1. the aqueous cleavage of the Si-H bond of SiH2(SiH3)-H (a cluster model of silicon) by water (helped by H3PO4), 3 further explicit waters, etchant at 1 mol/L, direct path with no adduct: r2SCAN-D4/SMD//B3LYP-D4 (remark: this method missed its lab check) free energy of the pre-reaction complex with respect to the isolated reactants at 25 °C 32.9 kJ/mol, ΔG(separated reactants → TS) at 25 °C for Si–H rupture accompanied by Si–O formation and 3 H transfers 118.7 kJ/mol, Gibbs free energy of the product complex relative to the separated reactants at 25 °C -30.5 kJ/mol